Computed values

Formula	Symmetry	Case	Functional	Remark	Isotropic ¹³⁹La hyperfine coupling a [MHz]	Axial ¹³⁹La hyperfine coupling b (A∥ = a + 2b) [MHz]
hexagonal La2O3	P-3m1	Mn on La's site, charge +2, spin 1, about C3v symmetry, nucleus: La with 7 O at 2.35 to 2.73 Å, 4.03 Å from the atom with the most spin, mean of 6 alike	r2SCAN on HSE06 geometries	hardly checked against measurements for such a metal; the isotropic part lacks core polarization	0.80	-0.35